Computed values

AgCu3Zn4 (space group P4/mmm) was studied in PBEsol, where its density of electronic states g(E) within roughly 0.4 eV on either side of the Fermi level equals 0.254 states/eV per atom.
Fe3Ni5 (space group Cmmm) was studied in mTASK, where its density of electronic states g(E) within roughly 0.4 eV on either side of the Fermi level equals 0.536 states/eV per atom, its spin polarization near EF equals -54.23 % and its maximum local spin moment equals 3.277 μ_B.
A neutral yttrium antisite on the gallium site in Ga2OY4 (space group I4/mmm) (35-atom cell) was studied in LDA, where its density of electronic states g(E) within roughly 0.4 eV on either side of the Fermi level equals 0.687 states/eV per atom.
Within r²SCAN, Zr substituting for Nb in TaNbW2 (space group F-43m) (1 in 8) is found to have a density of electronic states g(E) within roughly 0.4 eV on either side of the Fermi level of 0.725 states/eV per atom.
A neutral iridium antisite on the platinum site in Ir3LaPt2 (space group P6/mmm) (36-atom cell) was studied in r²SCAN, where its density of electronic states g(E) within roughly 0.4 eV on either side of the Fermi level equals 0.794 states/eV per atom.
Within HSE06, substitutional tin on the aluminum site in AlAsGaN (space group Pmn21) (1 in 8) is found to have a density of electronic states g(E) within roughly 0.4 eV on either side of the Fermi level of 0.106 states/eV per atom.
Within PBEsol+U, substitutional antimony on the selenium site in NpOSe (space group P4/nmm) (1 in 8) (remark: doubtful) is found to have a density of electronic states g(E) within roughly 0.4 eV on either side of the Fermi level of 0.446 states/eV per atom and a spin polarization near EF of 34.61 %.
A neutral Zn-on-Sn antisite in BaSrZn2Sn2 (space group P-3m1) (24-atom cell) was studied in r2SCAN+SOC, where its density of electronic states g(E) within roughly 0.4 eV on either side of the Fermi level equals 0.342 states/eV per atom.
Within r²SCAN, a neutral copper monovacancy in CuIrSc2 (space group Fm-3m) (32-atom cell) is found to have a density of electronic states g(E) within roughly 0.4 eV on either side of the Fermi level of 0.567 states/eV per atom.
Within mTASK, Ti4InSnC2 (space group P-6m2) is found to have a density of electronic states g(E) within roughly 0.4 eV on either side of the Fermi level of 0.364 states/eV per atom.
Within r2SCAN+SOC, substitutional zinc on the platinum site in PtSi2 (space group Fm-3m) (1 in 16) is found to have a density of electronic states g(E) within roughly 0.4 eV on either side of the Fermi level of 0.300 states/eV per atom.
Substitutional tungsten on the zirconium site in As2NbSi2Zr (space group P4mm) (1 in 4) was studied in AM05, where its density of electronic states g(E) within roughly 0.4 eV on either side of the Fermi level equals 0.275 states/eV per atom.
S substituting for O in BaAuO2 (space group P63/mmc) (1 in 16) was studied in PBEsol, where its density of electronic states g(E) within roughly 0.4 eV on either side of the Fermi level equals 1.074 states/eV per atom.
Within r²SCAN, Ir2Nb4VZr (space group P-4m2) is found to have a density of electronic states g(E) within roughly 0.4 eV on either side of the Fermi level of 0.696 states/eV per atom and a mixing energy relative to ZrNb5Ir2 and ZrV5Ir2 in the P-4m2 structure of 14.07 meV atom⁻¹.
Within r²SCAN, substitutional oxygen on the nitrogen site (next to 6 Hf) in CHf3N2Zr (space group R3m) (1 in 8) is found to have a density of electronic states g(E) within roughly 0.4 eV on either side of the Fermi level of 0.442 states/eV per atom.
Ta6NbWC4N4 (space group Fmm2) was studied in r²SCAN, where its density of electronic states g(E) within roughly 0.4 eV on either side of the Fermi level equals 0.427 states/eV per atom and its mixing energy relative to Ta3NbC2N2 and Ta3WC2N2 in the Pmm2 structure equals -2.120 meV atom⁻¹.